{"formula": "GeSi11C12", "sg": "P31m", "xc": "HSE06+D3", "formation energy per atom [eV atom⁻¹]": -0.29}
{"formula": "InGa7N8", "sg": "Cm", "xc": "HSE", "calculated band-gap energy [eV]": 2.71}